Computed values

Within LAK on r2SCAN geometries, an O atom (bonded to 2 Ga and 1 Zn at 1.84 to 1.95 Å) in gallium zinc oxide (amorphous, 2 Ga per 1 Zn) (pristine, quenched model 3) (remark: such values missed their lab check; a learned potential made the glass) is found to have a nuclear quadrupole coupling constant C_Q of ¹⁷O of 4.86 MHz.

S_O near the interface of monolayer WS<sub>2</sub> capped with amorphous HfO<sub>2</sub> (3.0 Å from interface 1 in a-HfO<sub>2</sub>, coordinated by 3 Hf) was studied in HSE06+D3(BJ) (remark: one site in one model; a metastable level; includes a wider rearrangement of the stack; not converged with the cell's size; this method missed its lab check), where its vertical +3→+2 CTL above the VBM of 1L WS<sub>2</sub> equals 1.24 eV, its E<sub>rel</sub> (q: +3 → +2, after the vertical transition) equals 1.12 eV and its 1D configuration coordinate offset ΔQ, charge states +3/+2 equals 4.0 amu^½ Å.

Within RPBE//r2SCAN+rVV10, the etch step (*Ge)3GeBr + H2O(g) + H2O(g) → (*Ge)3Ge(OH) + HBr(g) + H2O(g) (H2O replacing Br, with a second H2O as the proton's relay) on Ge(111) terminated with one Br per outermost Ge atom (1.25 nm^2 surface supercell) (remark: r2SCAN+rVV10 missed its lab check on barriers; a higher saddle may lie on the way) is found to have a forward activation barrier starting from the adsorbed reactant of 2.03 eV, a transition state energy with respect to the separated reactants of 1.93 eV and a backward barrier from the adsorbed product state of 1.59 eV.

Within transition-state theory on RPBE with PBEsol's prefactor, a Mg monomer on Rh(110) (remark: the same calculation in r2SCAN+rVV10 missed its lab check on barriers) is found to have a single-path hopping rate in the most favourable direction at 25 °C of 3.5e+08 s⁻¹, a single-path hopping rate in the most favourable direction at 100 °C of 2.1e+09 s⁻¹, a single-path hopping rate in the most favourable direction at 250 °C of 1.7e+10 s⁻¹ and a single-path hopping rate in the most favourable direction at 400 °C of 5.1e+10 s⁻¹.

Randomly placed Ti atoms on Zr sites in ZrN [Fm-3m] (12.0 per 100 lattice sites, or 24% of the Zr sites) was studied in PBEsol, where its d<sub>min</sub>(Ti–Ti) equals 3.02 Å, its smallest separation between any titanium atom and its nearest zirconium neighbour equals 3.06 Å, its smallest separation between any titanium atom and its nearest nitrogen neighbour equals 2.10 Å, its d<sub>min</sub>(Zr–Zr) equals 3.09 Å, its smallest separation between any zirconium atom and its nearest nitrogen neighbour equals 2.17 Å and its d<sub>min</sub>(N–N) equals 2.99 Å.

Within harmonic transition-state theory on rev-vdW-DF2, the reaction Al(N(CH3)2)2(acac)* → Al(N(CH3)2)2* + acac* on Al-terminated Ni2Al3(10-11) (acac: acetylacetonate) (remark: this method missed its lab check on barriers; the saddle has no imaginary mode on a rigid slab) is found to have a log10(k<sub>f</sub>/s⁻¹) at 200 °C of 3.7, a log10(k<sub>f</sub>/s⁻¹) at 300 °C of 5.4, a log10(k<sub>f</sub>/s⁻¹) at 400 °C of 6.6, a base-10 logarithm of the per-site reverse rate constant in s⁻¹ at 300 °C and unit coverages of 6.2 and a log10 of the reaction probability per gas-surface collision at 300 °C of 0.0.

As on Si's site next to Sc on Si's site in 4H-SiC [P63mc] (on the hexagonal site of Si and the quasi-cubic site of Si, net spin 1 μB at charge +1 and 0 μB at charge 0) was studied in HISS (remark: such values missed their lab check), where its photon energy of vertical emission on electron capture at charge +1, if radiative equals 2.72 eV and its vertical photoionisation energy for hole release from charge state +1 equals 0.96 eV.

an added rhodium atom in amorphous SiO<sub>2</sub> of normal density made by bond switching (charge state +1, E<sub>F</sub> at midgap, averaged over the lowest-energy site of each cell) was studied in HSE06 on r2SCAN geometries (remark: not checked against measurements; the glass is a bond-switching model), where its solution energy with a gas-phase Rh atom as reference equals -1.64 eV.